First-principles data

MACE-MPA-0 (machine-learned potential) predicts that Pb2HgS3 in I4/mmm (remark: without LO-TO splitting) has a maximum zone-center phonon frequency (no LO-TO splitting) of 262 cm^-1.

PET-MAD-S 1.6 (machine-learned potential) predicts that HgCdBeS3 in Cm, #8 (remark: without LO-TO splitting) has a maximum zone-center phonon frequency (no LO-TO splitting) of 550 cm^-1.

PET-OMat-S (machine-learned potential) predicts that PdPt9Mg2 in P4/mmm, #123 (remark: without LO-TO splitting) has a maximum zone-center phonon frequency (no LO-TO splitting) of 280 cm^-1.

MACE-MPA-0 (machine-learned potential) gives Pd4Cu5 in I4/mmm (remark: without LO-TO splitting) a maximum zone-center phonon frequency (no LO-TO splitting) of 209 cm^-1.

PET-OMat-S+D3(BJ) (machine-learned potential) gives TiCu2MgTe4 in I-42m, #121 (remark: without LO-TO splitting) a maximum zone-center phonon frequency (no LO-TO splitting) of 291 cm^-1.

PET-OMat-S (machine-learned potential) gives YCoAlGa in Cmc21 (remark: without LO-TO splitting) a maximum zone-center phonon frequency (no LO-TO splitting) of 302 cm^-1.

PBEsol predicts that CoSr2AsO6 in I4/m, #87 (remark: not the ground state; without LO-TO splitting) has a maximum zone-center phonon frequency (no LO-TO splitting) of 695 cm^-1.

PET-MAD-S 1.6 (machine-learned potential) gives BaNaBiTe3 in P21/m (remark: without LO-TO splitting) a maximum zone-center phonon frequency (no LO-TO splitting) of 167 cm^-1.

PET-OMat-S (machine-learned potential) gives Fe4Al3Ge in P4/mmm (remark: without LO-TO splitting) a maximum zone-center phonon frequency (no LO-TO splitting) of 337 cm^-1.

PBEsol gives Sn7SiC4 in P3m1, #156 (remark: without LO-TO splitting) a maximum zone-center phonon frequency (no LO-TO splitting) of 1185 cm^-1.

PET-OMat-S (machine-learned potential) predicts that Zn2Co2AgAu2 in C2/m, #12 (remark: without LO-TO splitting) has a maximum zone-center phonon frequency (no LO-TO splitting) of 225 cm^-1.

MACE-MPA-0 (machine-learned potential) predicts that NiRuTi2Sb2 in I-42d, #122 (remark: without LO-TO splitting) has a maximum zone-center phonon frequency (no LO-TO splitting) of 274 cm^-1.

MACE-MPA-0 (machine-learned potential) predicts that AuSrO2 in Cmmm, #65 (remark: without LO-TO splitting) has a maximum zone-center phonon frequency (no LO-TO splitting) of 464 cm^-1.

SevenNet-l3i5 (machine-learned potential) gives W2V3C2N3 in R3m, #160 (remark: without LO-TO splitting) a maximum zone-center phonon frequency (no LO-TO splitting) of 803 cm^-1.

SevenNet-l3i5 (machine-learned potential) gives Ba2KO6I in R-3, #148 (remark: without LO-TO splitting) a maximum zone-center phonon frequency (no LO-TO splitting) of 653 cm^-1.

MACE-MPA-0 (machine-learned potential) gives K2PdSe2 in Cmc21 (remark: without LO-TO splitting) a maximum zone-center phonon frequency (no LO-TO splitting) of 220 cm^-1.

PET-OMAD-S (machine-learned potential) predicts that Bi4Li2CaBa in Imma, #74 (remark: without LO-TO splitting) has a maximum zone-center phonon frequency (no LO-TO splitting) of 323 cm^-1.

PET-OMat-S (machine-learned potential) predicts that IrCu5 in Amm2, #38 (remark: without LO-TO splitting) has a maximum zone-center phonon frequency (no LO-TO splitting) of 246 cm^-1.

PBEsol gives Na2AlScTe4 in P2/m (remark: without LO-TO splitting) a maximum zone-center phonon frequency (no LO-TO splitting) of 277 cm^-1.

MACE-MPA-0 (machine-learned potential) gives Mg2Au2Ca3Sb4 in P-3m1, #164 (remark: without LO-TO splitting) a maximum zone-center phonon frequency (no LO-TO splitting) of 234 cm^-1.

PET-OMat-S (machine-learned potential) gives Zn2Sn4Se5Te in P3m1, #156 (remark: without LO-TO splitting) a maximum zone-center phonon frequency (no LO-TO splitting) of 227 cm^-1.

PET-MAD-S 1.6 (machine-learned potential) gives Zr2C3 in Cmcm, #63 (remark: without LO-TO splitting) a maximum zone-center phonon frequency (no LO-TO splitting) of 1136 cm^-1.

PET-OMat-S (machine-learned potential) gives HfPt6Ge4 in P-6m2, #187 (remark: without LO-TO splitting) a maximum zone-center phonon frequency (no LO-TO splitting) of 274 cm^-1.

PBEsol gives LaZn4Ga2 in Cmmm (remark: without LO-TO splitting) a maximum zone-center phonon frequency (no LO-TO splitting) of 225 cm^-1.

PET-MAD-S 1.6 (machine-learned potential) gives Sn3Ta5 in I4/mcm, #140 (remark: without LO-TO splitting) a maximum zone-center phonon frequency (no LO-TO splitting) of 299 cm^-1.

PET-MAD-S 1.6 (machine-learned potential) predicts that ScHfRuIn in P4mm (remark: doubtful: it relaxed to a cell whose proportions differ from the given one's by over 8%; without LO-TO splitting) has a maximum zone-center phonon frequency (no LO-TO splitting) of 251 cm^-1.

MACE-MPA-0 (machine-learned potential) gives InZr2Se4 in P2/m, #10 (remark: without LO-TO splitting) a maximum zone-center phonon frequency (no LO-TO splitting) of 219 cm^-1.

MACE-MPA-0+D3(BJ) (machine-learned potential) predicts that C3H3IN2O3 in P2_1/m, #11 (under 3 GPa pressure) (remark: without LO-TO splitting) has a maximum zone-center phonon frequency (no LO-TO splitting) of 3076 cm^-1.

SevenNet-l3i5 (machine-learned potential) predicts that Al6Co5Ir in Cmmm, #65 (remark: without LO-TO splitting) has a maximum zone-center phonon frequency (no LO-TO splitting) of 390 cm^-1.

PET-OMat-S (machine-learned potential) gives PbCuNi2 in Pmmn, #59 (remark: without LO-TO splitting) a maximum zone-center phonon frequency (no LO-TO splitting) of 230 cm^-1.

r2SCAN predicts that TbPtP in F-43m (remark: without LO-TO splitting) has a maximum zone-center phonon frequency (no LO-TO splitting) of 192 cm^-1.

SevenNet-l3i5 (machine-learned potential) gives Ru2NiSnSi2 in P4/mmm (remark: doubtful: it relaxed to a cell whose proportions differ from the given one's by over 8%; without LO-TO splitting) a maximum zone-center phonon frequency (no LO-TO splitting) of 356 cm^-1.